Simulation summary

| formula | space group | case | method | result |
|---|---|---|---|---|
| TlNa₂KBrCl₃ | Pm | - | r2SCAN | volume per atom 28 A^3/atom |
| Sc2FeCuCo4C2 | I4/mmm | at 8 GPa | PBEsol | lowest Γ-point phonon frequency excluding acoustic modes (imaginary reported as negative) 81.41 cm-1 |
| KLi2AsS4 | I-42m | - | r2SCAN+D4 | mean electronic dielectric constant ε_∞ 4.062; polarization-averaged long-wavelength refractive index 2.015; birefringence (n_e − n_o) -0.001 |
| ordered GeS₀.₃₇₅Se₀.₅Te₀.₁₂₅ | R3m | - | PET-MAD-S 1.6 (machine-learned potential) | E_form -0.1 eV atom⁻¹ |